crystal & system & functional & remark & result \\
\hline
gaseous CClI3 & name: chlorotriiodomethane & PBE0-D3(BJ)//ωB97X-D3(BJ) & - & vertical ionization energy 8.82 eV \\
gaseous ZrCl2(OiPr) & name: dichloro(isopropoxo)zirconium & B2GP-PLYP-D3(BJ)//ωB97X-D3(BJ) & not checked against measurements & vertical ionization energy 7.18 eV; adiabatic ionization energy 6.93 eV; vertical electron affinity 0.83 eV; adiabatic electron affinity 0.90 eV; anion vertical detachment energy 0.96 eV \\
gaseous TaF5(OMe2) & name: (dimethyl ether)pentafluorotantalum & B2GP-PLYP-D3(BJ)//ωB97X-D3(BJ) & not checked against measurements & vertical ionization energy 12.05 eV; adiabatic ionization energy (the cation is in loosely held pieces) 10.68 eV; adiabatic electron affinity 0.36 eV; anion vertical detachment energy 1.21 eV \\
gaseous CuCp(CO) & name: carbonyl(cyclopentadienyl)copper & B2GP-PLYP-D3(BJ)//ωB97X-D3(BJ) & not checked against measurements & vertical ionization energy 8.17 eV; adiabatic ionization energy 8.04 eV \\
gaseous RhMe(CO) & name: carbonyl(methyl)rhodium & PBE0-D3(BJ)//ωB97X-D3(BJ) & not checked against measurements & vertical ionization energy 7.84 eV; adiabatic ionization energy 7.77 eV; vertical electron affinity 0.42 eV; adiabatic electron affinity 1.32 eV; anion vertical detachment energy 2.01 eV \\
gaseous CH2=C=O & name: ketene & ωB97M-V//ωB97X-D3(BJ) & - & vertical ionization energy 9.74 eV; adiabatic ionization energy 9.55 eV \\
gaseous CoF(NH2) & name: amidofluorocobalt & ωB97M-V//ωB97X-D3(BJ) & not checked against measurements & vertical ionization energy 9.42 eV; vertical electron affinity 1.36 eV; adiabatic electron affinity 1.47 eV; anion vertical detachment energy 1.61 eV \\
gaseous BMe2(NH2) & name: aminodimethylborane & r²SCAN-D4//ωB97X-D3(BJ) & this method's mean absolute error is over its lab check's limit & vertical ionization energy 10.16 eV \\
gaseous Bi(OtBu)3 & name: tris(tert-butoxo)bismuth & ωB97M-V//ωB97X-D3(BJ) & not checked against measurements & vertical ionization energy 8.82 eV; adiabatic ionization energy 8.27 eV; adiabatic electron affinity 0.85 eV; anion vertical detachment energy 2.41 eV \\
gaseous GaCl(OH) & name: chloro(hydroxo)gallium & CCSD(T)//ωB97X-D3(BJ) & not checked against measurements & vertical ionization energy 9.02 eV; adiabatic ionization energy 7.96 eV; vertical electron affinity 2.06 eV; adiabatic electron affinity 2.71 eV; anion vertical detachment energy 3.40 eV \\
gaseous SCl & name: sulfur monochloride & CCSD(T)//ωB97X-D3(BJ) & not checked against measurements & vertical ionization energy 9.68 eV; vertical electron affinity 2.31 eV; anion vertical detachment energy 2.59 eV \\
gaseous Sr(allyl)2 & name: bis(allyl)strontium & CCSD(T)//ωB97X-D3(BJ) & not checked against measurements & vertical ionization energy 7.08 eV; adiabatic ionization energy 6.50 eV; adiabatic electron affinity 0.51 eV; anion vertical detachment energy 0.72 eV \\